First-principles data

formula; case; functional; remark; energy relative to rutile [meV per formula unit]
anatase TiO2 with 2 Ga for Ti and 1 Mo for Ti in 16 formula units; lowest arrangement found, stress-free; DFT (LDA); "the same calculation in r2SCAN+rVV10 missed its lab check; these methods wrongly put other TiO2 phases below rutile"; 6.9